Compound; Symmetry; System; Theory; Remark; Result; experiment
In₂LiNaTe₈Zn₄; P4̄, #81; -; DFT-HSE06; -; "D_calc 5.00 g cm⁻³; energy relative to the most stable decomposition products 28 meV atom⁻¹"; -
NaW3O8; Pmma; -; DFT-r2SCAN; -; magnetic moment 0.00 μB per atom; -
Ge₃LaNi; I4mm, #107; -; DFT-PBEsol; -; E_f -0.69 eV atom⁻¹; -
AgGa₃; Pm3̄m, #221; -; G0W0 from r²SCAN; -; "inelastic lifetime τ of 2 eV electrons in the G0W0 approximation 13.1 fs; λ_IMFP of electrons at an energy of 2 eV (G0W0) 17.5 nm; λ_IMFP of electrons at an energy of 5 eV (G0W0) 4.1 nm; hot-hole lifetime at 2 eV (G0W0) 11.8 fs; inelastic mean free path (IMFP) of 2 eV holes from G₀W₀ 13.9 nm"; -
zinc titanium nitride (ZnTiN₂); P3m1, #156; gap: HSE06, wavelength: 248, period: 100, width: 30, height: 150; Meep, on PBEsol with the gap of HSE06; -; "extinction ratio of the wire grid at 248 nm 44.5 dB; 248 nm transmittance as a wire-grid polarizer 40 %"; -
elemental potassium (K); P6₃/mmc, #194; (010) surface plane; DFT-r2SCAN; -; E_vac − EF 2.35 eV; K (Im-3m): work function = 2.28 eV (298 K, photoemission)
Au₃Te₄V; P4̄3m, #215; -; DFT-HSE06; -; calculated smallest direct band-gap energy Eg,dir 1.23 eV; -
BiSe; Fm-3m; (110) surface; DFT-r2SCAN; -; surface energy 0.24 J m-2; -
Cu₂SiSr; R3̄m, #166; -; DFT-r2SCAN; -; V/N 19.5 Å3/atom; -
alpha-oxovanadium(IV) sulfate; -; -; r²SCAN+U; -; "D_calc 3.41 g cm⁻³; energy relative to the most stable decomposition products 16 meV atom⁻¹"; density = 3.36 g/cm³ (α, powder, X-ray density)
As₅Br₄Ga₅H₅I; Cm, #8; gap: HSE06, wavelength: 589, thickness: 500; r²SCAN with spin-orbit coupling, by independent particles and with the shift to HSE06's gap, where absorption reaches 1 per μm; 0.35 eV above the gap; absorption onset (α = 1 μm⁻¹) with SOC 1.83 eV; -
CdP₃YZn₂; Cmc2₁, #36; -; DFT-PBEsol; -; E_f -0.59 eV atom⁻¹; -
Ba4Sr4PbFe4Hf2O16Br6; P-4m2; -; r²SCAN+U; -; "modulus of elasticity in shear 28 GPa; Young's modulus of elasticity 71 GPa"; -
C₃Sc₂Ti; P3̄m1, #164; -; DFT-r2SCAN; -; E_f -0.50 eV atom⁻¹; -
NiGa2S4; P-3m1; -; Boltzmann equation in r²SCAN+rVV10; without scattering by spins; "lattice thermal conductivity anisotropy κ_max/κ_min at 300 K (dispersion-corrected r2SCAN) 9.2; smallest principal value of the lattice thermal conductivity tensor at 300 K from the Boltzmann transport equation with r²SCAN 2.83 W m-1 K-1; BTE-calculated mean phonon thermal conductivity κph at 300 K using the r²SCAN functional 18.21 W m-1 K-1"; -
K₂PrS₄Sb; P2/c, #13; (201) surface plane; r²SCAN+rVV10; -; surface energy 0.47 J m-2; -